PBEsol + Landauer transport predicts that the fcc-Rh(111)/bcc-Ta(110) (4 ML)/fcc-Rh(111) junction (listed from the bottom up, matched at 11:9:11 surface cells, strained by up to 0.4%, each crystal's close-packed rows turned from the last one's by 5° then 5°, the two leads aligned) (remark: the same calculation in r2SCAN missed its lab check on sharp joins of pure metals; an idealized interface) has a resistance-area product of 1.41 fΩ m², an average reflection probability R of 75.6 % and an area-normalised Landauer conductance, G/A of 0.5350 ×10¹⁵ S/m².